First-principles data

1. 4H-Cu, (10-10) facet, film thickness 4.5 Å: DFT (LDA) (remark: doubtful: it includes the strain energy of another functional's geometry) surface formation energy 1.78 J m-2; vs lab value: Cu (Fm-3m): mean surface energy 1.72 J/m² (at melting point)
2. trigonal ordered Mg0.5Cd0.5S (P3m1), (11-20) facet, film thickness 4.0 Å: r2SCAN+D4 surface formation energy 0.55 J m-2
3. L10 FeNi, (110) facet, film thickness 7.0 Å: MEAM (force field) surface formation energy 2.09 J m-2
4. orthorhombic ordered Sn0.5Si0.5O2 (Cmmm), (010) facet, film thickness 9.8 Å: DFT-PBEsol (remark: doubtful: it includes the strain energy of another functional's geometry) surface formation energy 1.30 J m-2